Computed values

According to PET-OMat-S+D3(BJ) (machine-learned potential), monoclinic tungsten molybdenum sulfide (W₂MoS₆) [Cm] (+1.2% equibiaxial strain in (001)) has a lowest ω_opt(Γ) (< 0 if imaginary) of 109.6 cm-1.

According to SevenNet-0 (machine-learned potential), trigonal CdZn₃Se₃Te [P3m1] has a Voigt–Reuss–Hill shear modulus of 10.65 GPa, a Young's modulus (Voigt–Reuss–Hill average) of 29.71 GPa, a C11 of 63.15 GPa, a C12 of 37.96 GPa, a C13 of 33.33 GPa and a C33 of 90.20 GPa.

According to HSE, triclinic silver manganese indium telluride (AgMnInTe₃) [P1] has a theoretical bandgap energy of 1.3 eV.

At the HSE06+D3 level, monoclinic ScSBr [C2/m] shows an average distance from the Sc site to its 4 nearest neighbors of 2.507 Å.

According to PET-MAD-S 1.6 (machine-learned potential), cubic lead fluoride (PbF₃) [Fm3̄m] has an atomic volume of 23 Å3/atom.

According to AM05, alpha-VIr [Cmmm] has a theoretical bandgap energy of 0.0 eV.

According to r²SCAN, rhombohedral CaZn₃SeTe₃ [R3m] (+0.8% equibiaxial strain in (0001)) has a strain perpendicular to the (0001) plane of -0.536 %.

At the PET-OMAD-S (machine-learned potential) level, rhombohedral PtGe₄S₂Se₃ [R3m] shows an atomic volume of 19 Å3/atom.